First-principles data

- zinc-blende CdTe, pair made of In substituting for Cd and Ag substituting for Cd (InCd–AgCd), charge 0, atom: Ag with 4 Te at 2.78 to 2.82 Å, part of the defect: r²SCAN ΔSCF (remark: such values missed their lab check, which had only other elements) core-level Ag 3d binding-energy shift (relative to Ag on Cd's site at charge -1) 0.32 eV, initial-state part of the Ag 3d shift (relative to Ag on Cd's site at charge -1) 0.33 eV, final-state (screening) part of the Ag 3d shift (relative to Ag on Cd's site at charge -1) -0.01 eV